Q: What does PBEsol+D3 give for Ba2AuN (R-3m)?
A: The cell volume per atom is 26.3 Å3/atom.

Task: estimate the WC result for HfAuAl (F4̄3m, #216) (remark: doubtful).
Answer: hole effective mass mh* harmonically averaged over directions 1.094 m0

Q: What does DFT-r2SCAN give for BaK₂HfSe₃S (P1, #1)?
A: The K0 is 23 GPa.

Task: estimate the GAM result for BaCaNi (P21/m) (-1% uniaxial strain along [100]).
Answer: frequency of the lowest Γ-point optical mode (negative values denote imaginary frequencies) 53.03 cm^-1

Task: estimate the HLE17 result for ordered Mg₀.₇₅Zn₀.₂₅O (P6̄m2, #187) (+1.5% equibiaxial strain in (0001)).
Answer: calculated Eg^dir 4.034 eV

Q: What does DFT-HSE06 give for ZrSiC₂ (R3m, #160)?
A: The cell volume per atom is 13.2 Å3/atom.

Q: What does MS0 give for Ba₃OSe₂ (P3̄m1, #164)?
A: The cell volume per atom is 30.9 Å3/atom.

Q: What does AFQMC give for GePbN₂O (Cm, #8)?
A: The cohesive energy (E_coh) is 3.954 eV/atom.

Task: estimate the rVV10 result for GeSe (Pmmn, #59).
Answer: largest normal-mode wavenumber at the simulation cell's Brillouin-zone center 108.8 cm^-1

Task: estimate the DFT-PBEsol result for BaCu₃ (R3̄m, #166).
Answer: ρλ product along [001] 29.32 10⁻¹⁶ Ω m²

Q: What does DFT-r2SCAN give for Mg₂Zn₃S₂Te₃ (R3m, #160)?
A: The cell volume per atom is 26.5 Å3/atom.

Q: What does DFT-PBEsol give for ScAg₂Zn₃ (P6/mmm, #191) (lattice fixed to that of ScPd₂Zn₃)?
A: The ρλ product along [001] is 10.00 10⁻¹⁶ Ω m².

Q: What does PET-OMat-S (machine-learned potential) give for Ti₂VAlC₂ (P6₃mc, #186)?
A: The cell volume per atom is 12.1 Å3/atom.

Q: What does DFT (LDA) give for NbPtTl (F-43m)?
A: The electron effective mass m* is 0.16 m0.

Q: What does DFT-r2SCAN give for TiZnGa (P-6m2)?
A: The E_f is -0.39 eV/atom.

Q: What does DFT-r2SCAN give for ZnCu₃O₄ (Pmm2, #25)?
A: The magnetic moment per atom is 0.29 Bohr magnetons per atom.